Computed values

1. fluorinated monoclinic HfO2(-111), with 18.3 F per nm², surface Hf atom (bonded to 4 F and 4 O; 2.2 Å below the adsorbate-free surface's top heavy atom; one of 2 alike) beside intact adsorbed TiCl4, coverage 0.76 per nm²: PBEsol ΔSCF on r2SCAN+rVV10 geometries (remark: its lab check passed, but had no case like this; the surface is metastable, as it has a lower form; partly dissociated, with a bond stretched by over 18%; a bond of the surface opens; less sure for a transition metal in a compound) Hf 4f7/2 core-level shift with respect to the substrate line 0.91 eV